[rev-vdW-DF2] CH3 on ethylbenzene-modified Ru(0001) (1.3 ethylbenzene molecules nm⁻²), 1.59 nm² cell, PhEt: ethylbenzene: minimum adsorbate–surface C–Ru distance = 2.29 Å, C–H bond distance in the adsorbate = 1.12 Å